Simulation summary

Cs3Bi3NpSe8 [R-3m], 237Np Mössbauer spectrum / r2SCAN+rVV10 / δ$_{IS}$ (Np, rel. to NpAl$_{2}$) -2 mm/s
Rb2PbNpS4 [P2/m], 237Np Mössbauer spectrum / r2SCAN+rVV10 / δ$_{IS}$ (Np, rel. to NpAl$_{2}$) -2 mm/s
rock-salt NpAs, 237Np Mössbauer spectrum / r2SCAN / δ$_{IS}$ (Np, rel. to NpAl$_{2}$) 17 mm/s
NpIn7 [Fm-3m], 237Np Mössbauer spectrum / r2SCAN / δ$_{IS}$ (Np, rel. to NpAl$_{2}$) 15 mm/s
monoclinic Rb$_{2}$NaNpS$_{4}$ [P2/m, monoclinic], 237Np Mössbauer spectrum / r2SCAN+rVV10 / δ$_{IS}$ (Np, rel. to NpAl$_{2}$) -18 mm/s
cubic NpGe$_{3}$ [Pm-3m, cubic], 237Np Mössbauer spectrum / r2SCAN / δ$_{IS}$ (Np, rel. to NpAl$_{2}$) 10 mm/s
TlNpBr4 [C2/c], 237Np Mössbauer spectrum / r2SCAN+rVV10 / δ$_{IS}$ (Np, rel. to NpAl$_{2}$) 29 mm/s
LiNpCu2P2 [P-3m1], 237Np Mössbauer spectrum / r2SCAN / δ$_{IS}$ (Np, rel. to NpAl$_{2}$) 20 mm/s
Cs4CeNp3Se8 [R-3m], 237Np Mössbauer spectrum / r2SCAN+rVV10 / δ$_{IS}$ (Np, rel. to NpAl$_{2}$) 25 mm/s
orthorhombic Bi1 Li1 Np1 S4 [Imma, orthorhombic], Np-237 Moessbauer spectrometry / r2SCAN+rVV10 / δ$_{IS}$ (Np, rel. to NpAl$_{2}$) -5 mm/s
orthorhombic CaNpS$_{3}$ [Pnma, orthorhombic], 237Np Mössbauer spectrum / r2SCAN / δ$_{IS}$ (Np, rel. to NpAl$_{2}$) -1 mm/s
tetragonal In$_{2}$NpCl$_{6}$ [P4$_{2}$/mnm, tetragonal], 237Np Mössbauer spectrum / r2SCAN / δ$_{IS}$ (Np, rel. to NpAl$_{2}$) -3 mm/s
monoclinic Rb$_{2}$Y$_{2}$NpS$_{6}$ [C2/m, monoclinic], 237Np Mössbauer spectrum / r2SCAN+rVV10 / δ$_{IS}$ (Np, rel. to NpAl$_{2}$) -5 mm/s
trigonal Cs$_{3}$Tl$_{2}$NpF$_{9}$ [P-3m1, trigonal], 237Np Mössbauer spectrum / r2SCAN / δ$_{IS}$ (Np, rel. to NpAl$_{2}$) -6 mm/s
Cs2NpO2Br4 [C2/m], 237Np Mössbauer spectrum / r2SCAN / δ$_{IS}$ (Np, rel. to NpAl$_{2}$) -41 mm/s
monoclinic Na$_{2}$NpSbTe$_{4}$ [P2/m, monoclinic], 237Np Mössbauer spectrum / r2SCAN+rVV10 / δ$_{IS}$ (Np, rel. to NpAl$_{2}$) 23 mm/s
Sr4PaNp3N8 [R-3m], 237Np Mössbauer spectrum / r2SCAN / δ$_{IS}$ (Np, rel. to NpAl$_{2}$) -5 mm/s
tetragonal NpAm$_{4}$O$_{10}$ [I4/mmm, tetragonal], 237Np Mössbauer spectrum / r2SCAN / δ$_{IS}$ (Np, rel. to NpAl$_{2}$) -19 mm/s
orthorhombic FrCuNpSe$_{3}$ [Cmcm, orthorhombic], 237Np Mössbauer spectrum / r2SCAN+rVV10 / δ$_{IS}$ (Np, rel. to NpAl$_{2}$) 3 mm/s
Ba2CeNpS6 [P21/c], 237Np Mössbauer spectrum / r2SCAN+rVV10 / δ$_{IS}$ (Np, rel. to NpAl$_{2}$) -6 mm/s
cubic Ba$_{2}$LuNpO$_{6}$ [Fm-3m, cubic], 237Np Mössbauer spectrum / r2SCAN / δ$_{IS}$ (Np, rel. to NpAl$_{2}$) -40 mm/s
tetragonal LiNpRh$_{2}$ [P4/mmm, tetragonal], 237Np Mössbauer spectrum / r2SCAN / δ$_{IS}$ (Np, rel. to NpAl$_{2}$) -38 mm/s
K2NpSnS4 [P2/m], 237Np Mössbauer spectrum / r2SCAN+rVV10 / δ$_{IS}$ (Np, rel. to NpAl$_{2}$) -1 mm/s
monoclinic Tl$_{5}$NpS$_{4}$ [C2/m, monoclinic], 237Np Mössbauer spectrum / r2SCAN+rVV10 / δ$_{IS}$ (Np, rel. to NpAl$_{2}$) 17 mm/s